First-principles data

baddeleyite-type hafnium(IV) oxide, Mg–W defect pair (Mg(Hf)–W(Hf)), charge +1, spin 1/2, about C1 symmetry, nucleus: Mg with 7 O at 2.01 to 2.41 Å, part of the defect, 2.16 Å from the atom with the most spin
functional: hybrid DFT (HSE06)
remark: this charge is never the stable one; the isotropic part lacks core polarization
A_iso(²⁵Mg): 2.17 MHz
axial component b of the ²⁵Mg hyperfine tensor (A∥ = A_iso + 2b): -0.26 MHz

magnesium monoxide (MgO), Li–vacancy defect pair (Li(Mg)–V(Mg)), charge 0, spin 1/2, about C2v symmetry, nucleus: Mg with 6 O at 2.02 to 2.32 Å, 2.32 Å from the atom with the most spin, mean of 4 alike
functional: r2SCAN on HSE06 geometries
remark: the isotropic part lacks core polarization
A_iso(²⁵Mg): 0.63 MHz
axial component b of the ²⁵Mg hyperfine tensor (A∥ = A_iso + 2b): -0.16 MHz

wurtzite GaN (P63mc), Al on Ga's site next to Mg on Ga's site, charge 0, spin 1/2, about C1 symmetry, nucleus: Mg with 4 N at 2.04 to 2.05 Å, part of the defect, 2.05 Å from the atom with the most spin
functional: PBEsol on HSE06 geometries
remark: may not be the lowest state of this charge; not fully relaxed; the cell is far too small for this state; not a gapped ground state in this method; the isotropic part lacks core polarization
A_iso(²⁵Mg): 0.90 MHz
axial component b of the ²⁵Mg hyperfine tensor (A∥ = A_iso + 2b): -0.12 MHz